{"formula": "Sn3CGe2", "sg": "P3m1", "case": "neutral Ge vacancy (site 2 of 2), 24-atom cell", "xc": "PBEsol", "mean outward shift of the defect site's first shell of neighbours [Å]": -0.441, "largest shift of a host atom [Å]": 0.500}
{"formula": "ordered W0.5Mo0.5S0.5Te1.5", "sg": "P3m1, No. 156", "case": "point defect V_W (q = 0), supercell of 24 atoms", "xc": "rev-vdW-DF2", "mean outward shift of the defect site's first shell of neighbours [Å]": 0.000, "largest shift of a host atom [Å]": 0.365}